DFT results

| crystal | space group | system | functional | remark | result |
|---|---|---|---|---|---|
| hydroxylated α-Al2O3 (0001) facet with bridge-bonded OH at a surface concentration of 15.3/nm² | - | N atom (in C6H6N; bonded to H and C, and to 2 Al of the surface; donating 2 H bonds to O) of the adsorbed product of the step OH* + aniline → NHPh* + H2O, 0.73 nm⁻² coverage | HSE06 ΔSCF on r2SCAN+rVV10 geometries | the product may have lower forms | BE(N 1s) relative to E_vac of the surface prior to adsorption (single-line experimental calibration) 401.56 eV |
| the reaction Ir(acac)(CO)2* + O* → Ir(acac)(CO)* + CO2* on Ir(211) | - | acac: acetylacetonate | rev-vdW-DF2 | this method puts whole depositions too far uphill | ΔE_r (each adsorbed species calculated separately) 0.69 eV |
| SiH4/t-WSi2(112) (Si-terminated) | - | - | rev-vdW-DF2 | - | intra-adsorbate Si–H bond length 1.49 Å |
| uncovered (111) face of rhodium | - | C atom (bonded to 3 H and N) of intact adsorbed MeNH2, 1.01 nm⁻² coverage | RPBE ΔSCF on r2SCAN+rVV10 geometries | its lab check passed, but had no case like this | C 1s XPS peak position on a Fermi-referenced binding-energy scale calibrated with one measured line 285.70 eV |
| bare Mo(110) versus amorphous Si3N4 with 4.3 NH2 and 4.3 NH per nm² | - | initial uptake of MoCl5 after the inhibitor C6H6 (100 Pa; a full layer wherever it stays), partial pressure of the precursor: 10 Pa | transition-state theory on optB88-vdW//r2SCAN+rVV10 (no better than guessing on published processes) | r2SCAN+rVV10 missed its lab check on sticking probabilities; first steps on ideal surfaces, not a film's selectivity; one patch of a glass that a learned potential made; the slab has a lower form; this approach missed its lab check on selectivity; uptake on Mo(110) may be too high; uptake on Si3N4 may be too high | log10 uptake rate on Mo(110) minus log10 uptake rate on Si3N4 at 250 °C 0.0; log10 uptake rate on Mo(110) minus log10 uptake rate on Si3N4 at 400 °C 0.0; log10 uptake rate on Mo(110) minus log10 uptake rate on Si3N4 at 550 °C 0.3 |
| sinoite (Si2N2O) | - | complex of O on the N site and a missing Si atom, lowest-energy configuration for each charge state | r2SCAN | the supercell may bias an open shell's anisotropy; not checked against measurements | formation energy sensitivity to equibiaxial tensile strain in the (001) plane for the defect with charge 0, ∂E_form/∂ε 74 meV/%; formation energy change per unit tensile strain under [100] uniaxial stress, defect charge 0 40 meV/% |
| Si | Fd-3m, no. 227 | Si-site Ni impurity at the 30-degree Shockley partial dislocation, Burgers vector 1/6⟨112⟩, line along ⟨110⟩, glide plane (111), core structure: glide set, with its core atoms paired along the line, one defect per 15.4 Å of line | r2SCAN | this method missed its lab check | defect–dislocation interaction energy at E_F = E_g/2 above the VBM, attraction counted as positive, charge 0 at the core and -1 in bulk 1.05 eV; segregation energy to the dislocation for charge state 0, sign chosen so that positive means attraction 1.01 eV; segregation energy to the dislocation for charge state -1, sign chosen so that positive means attraction 1.04 eV |
| 0.781 at.% Bi-substituted Si (Fd-3m, impurity density 3.9×10²⁰ cm⁻³) | - | neutral dopants arranged periodically, fixed undoped r2SCAN cell, without spin-orbit interaction | HSE06 on r2SCAN geometries | this method missed its lab check | calculated shift in band-gap energy when the undoped host is given as many electrons, balanced by a uniform positive background charge -0.014 eV; m*_e,opt of the undoped host at matched carrier density with jellium compensation 0.332 mₑ; Drude plasma frequency of the pristine host with the same electron concentration and a uniform compensating background 1.27 eV |
| gas-phase reaction Al(CH3CH(CH2)CH3)2F → Al(CH3CH(CH2)CH3)F + CH3CH(CH2)CH3 | - | - | CCSD(T)//PBE0-D3(BJ) | not checked against measurements | enthalpy of reaction at 298 K 329.4 kJ mol⁻¹ |
| intermediate in the aqueous cleavage of the Si-N bond of Si(OH)3-NHSiH3 (a cluster model of silicon nitride) by acetic acid | - | 3 further explicit waters, etchant at 1 mol/L, associative path; at this point: adduct | B3LYP-D4/C-PCM | - | internuclear distance of the scissile Si–N bond to the leaving group 1.976 Å |
| gas-phase reaction Mo((CH3)3CN)2(N(CH3)2)2 → Mo((CH3)3CN)(N(CH3)2)2 + (CH3)3CN | - | - | RPBE//PBE0-D3(BJ) | not checked against measurements; a ground state's spin is unsure; a species has a lower, rearranged form | enthalpy of reaction at 298 K 440.3 kJ mol⁻¹ |
| a-InGaO (In:Ga = 1:2) | - | O atom (bonded to 1 In and 2 Ga; 3.78 Å from the defect) at interstitial H (charge -1; as a hydroxyl; nearest metals In at 2.6 Å, In at 2.8 Å, Ga at 2.9 Å, Ga at 3.0 Å and Ga at 3.4 Å) | HSE06 on r2SCAN geometries | such values missed their lab check; a learned potential made the glass; metals trap two of the electrons, and in HSE06 such forms are almost never as stable as charge +1 | nuclear quadrupole coupling constant C_Q of ¹⁷O 3.28 MHz |